Computed values

We ran r2SCAN+U on monoclinic Li$_2$Fe(SO$_4$)$_2$ (P2$_1$/c) and found that its net moment is 0.00 μB per atom.
We ran r2SCAN+U on triclinic Ca$_2$Co$_2$B$_2$P$_4$O$_{16}$(OH)$_2$·4H$_2$O (P$\bar{1}$) and found that its net moment is 0.07 μB per atom.
When monoclinic Ba$_4$LaIr$_3$O$_{12}$ (C2/m) is calculated with r2SCAN, the net moment is 0.00 μB per atom.
We ran r2SCAN+U on rhombohedral Ba$_3$Mn$_2$RuO$_9$ (R3m) and found that its net moment is 0.00 μB per atom.
When monoclinic CaFe$_3$O(PO$_4$)$_3$ (P2$_1$/m) is calculated with r2SCAN+U, the net moment is 0.25 μB per atom.
When La2NiO4 (Cmce) is calculated with r2SCAN+U, the net moment is 0.00 μB per atom.
When triclinic Ba$_2$Cu$_2$NiF$_{12}$ (P$\bar{1}$) is calculated with r2SCAN+U, the net moment is 0.12 μB per atom.
When tetragonal protactinium diantimonide (PaSb$_2$) (P4/nmm) is calculated with r2SCAN+rVV10, the net moment is 0.00 μB per atom.
We ran r2SCAN on L10 MnIr and found that its net moment is 0.00 μB per atom.
We ran r2SCAN+U on Zn2Fe3RhO8 (R-3m) and found that its net moment is 0.00 μB per atom.
We ran r2SCAN+U+rVV10 on monoclinic CoBr$_2$·2H$_2$O (C2/m) and found that its net moment is 0.00 μB per atom.
When monoclinic Rb$_3$FeS$_3$ (P2$_1$/c) is calculated with r2SCAN+rVV10, the net moment is 0.00 μB per atom.
When tetragonal calcium copper oxychloride (Ca$_2$CuO$_2$Cl$_2$) (I4/mmm) is calculated with r2SCAN, the net moment is 0.00 μB per atom.
We ran r2SCAN+U on cryolite-type sodium hexafluorochromate(III) and found that its net moment is 0.30 μB per atom.
When tetragonal CrTiNbO$_6$ (P4$_2$nm) is calculated with r2SCAN+U, the net moment is 0.00 μB per atom.
When tetragonal CsAgF$_3$ (I4/mcm) is calculated with r2SCAN, the net moment is 0.00 μB per atom.